First-principles data

- bare TiN(100) surface, reaction MoCp2H2 → MoH2(C5H5)* + C5H5* (MoCp2H2 = bis(cyclopentadienyl)dihydridomolybdenum) at a full inhibitor layer of butanethiol (bound by BuSH → C4H9S* + ½ H2; 5.6 per nm²), supercell area of 1.78 nm²: optB88-vdW//r2SCAN+rVV10 (remark: not checked against measurements; from a constrained structure, not a true saddle; the inhibitors move aside, over an unknown barrier; the reference layer relaxed to a lower form) energy of the transition state with respect to the separated reactants 7.49 eV, barrier height measured from the adsorbed state 8.02 eV, shift of the transition-state energy by the inhibitor, inhibited less uninhibited surface, each at its best site 9.44 eV
- amorphous HfO2 with 6.7 OH per nm², reaction [C4H10O3Si]H* + HfCp(NMe2)3 → [C4H10O3Si]Hf(C5H5)(NMe2)2* + HNMe2 (HfCp(NMe2)3 = (cyclopentadienyl)tris(dimethylamido)hafnium) at a full inhibitor layer of butyltrihydroxysilane (bound by Si(nBu)(OH)3 + OH* → SiC4H11O3* + H2O; 4.2 per nm²), 1.19 nm² cell: HSE06-D3(BJ)//r2SCAN+rVV10 (remark: not checked against measurements; from a constrained structure, not a true saddle; one patch of a glass that a learned potential made; the reference layer relaxed to a lower form) energy of the transition state with respect to the separated reactants -0.16 eV, barrier height measured from the adsorbed state 0.61 eV
- methylated amorphous SiO$_{2}$ as a model for SiOCH, with 2.8 Si–CH$_{3}$ nm⁻² and 1.4 OH nm⁻², reaction O-H* + TaCl5 → O-TaCl4* + HCl at a full inhibitor layer of (dimethylamino)trimethylsilane (bound by SiMe3(NMe2) + H* → SiC3H9* + C2H7N; 0.7 per nm²), supercell area of 1.45 nm²: r2SCAN+rVV10 (remark: not checked against measurements; one patch of a glass that a learned potential made; the slab may have a lower form) energy of the transition state with respect to the separated reactants 1.47 eV, barrier height measured from the adsorbed state 1.98 eV, shift of the transition-state energy by the inhibitor, inhibited less uninhibited surface, each at its best site 1.81 eV, ΔE$_{r}$ for forming the adsorbed products from the non-interacting reactants -0.13 eV, reaction energy from the separated reactants to the separated products 0.13 eV
- clean W(110) surface, reaction [C2H6N]* + HfCl4 → Cl* + [C2H6N]HfCl3 at a full inhibitor layer of bis(dimethylamino)dimethylsilane (bound by SiMe2(NMe2)2 → SiC4H12N* + C2H6N*; 1.3 per nm²), supercell area of 1.48 nm²: r2SCAN+rVV10 (remark: not checked against measurements) energy of the transition state with respect to the separated reactants 0.09 eV, barrier height measured from the adsorbed state 0.54 eV, ΔE$_{r}$ for forming the adsorbed products from the non-interacting reactants -0.51 eV, reaction energy from the separated reactants to the separated products 0.11 eV
- clean Ru(0001) surface, reaction [I]* + Hf(NMe2)4 → NMe2* + [I]Hf(NMe2)3* (Hf(NMe2)4 = tetrakis(dimethylamido)hafnium) at a full inhibitor layer of iodoethane (bound by EtI → C2H4* + I* + ½ H2; 2.5 per nm²), less one molecule per cell,, supercell area of 1.57 nm²: rev-vdW-DF2//r2SCAN+rVV10 (remark: not checked against measurements) energy of the transition state with respect to the separated reactants -0.04 eV, barrier height measured from the adsorbed state 0.64 eV, ΔE$_{r}$ for forming the adsorbed products from the non-interacting reactants -0.40 eV, reaction energy from the separated reactants to the separated products 0.97 eV
- amorphous Si3N4 with 4.3 NH2 and 4.3 NH per nm², reaction [C5HF6O2]* + MoO2Cl2 → Cl* + [C5HF6O2]MoO2Cl at a full inhibitor layer of hexafluoroacetylacetone (enol) (bound by Hhfac + NH2* → C5HO2F6* + NH3; 1.7 per nm²), less one molecule per cell,, 1.16 nm² cell: rev-vdW-DF2//r2SCAN+rVV10 (remark: not checked against measurements; its edge-sharing tetrahedra may be unusually reactive; one patch of a glass that a learned potential made; the slab has a lower form) energy of the transition state with respect to the separated reactants 1.30 eV, barrier height measured from the adsorbed state 2.28 eV, ΔE$_{r}$ for forming the adsorbed products from the non-interacting reactants -0.18 eV, reaction energy from the separated reactants to the separated products 0.46 eV
- clean Cu(111) surface, reaction [C4H9S]* + RuCp2 → C5H5* + [C4H9S]Ru(C5H5) (RuCp2 = bis(cyclopentadienyl)ruthenium) at a full inhibitor layer of butanethiol (bound by BuSH → C4H9S* + ½ H2; 6.1 per nm²), less one molecule per cell,, supercell area of 1.48 nm²: r2SCAN+rVV10 (remark: not checked against measurements; from a constrained structure, not a true saddle; the products lie above the transition state; the top may be a constrained point on the way into the layer) energy of the transition state with respect to the separated reactants 2.11 eV
- clean Mo(110) surface, reaction MoCl5 → MoCl4* + Cl* at a full inhibitor layer of trichloro(propyl)silane (bound by Si(nPr)Cl3 → SiC3H7* + 3 Cl*; 2.0 per nm²), less one molecule per cell,, supercell area of 1.54 nm²: rev-vdW-DF2//r2SCAN+rVV10 (remark: not checked against measurements; an unconfirmed saddle; the inhibitors move aside, over an unknown barrier; the reference layer relaxed to a lower form) energy of the transition state with respect to the separated reactants -4.71 eV